Calculated properties

ordered Sn<sub>0.5</sub>Ge<sub>0.5</sub>SSe in P2<sub>1</sub>/m | EV93 | calculated electronic band gap 0.76 eV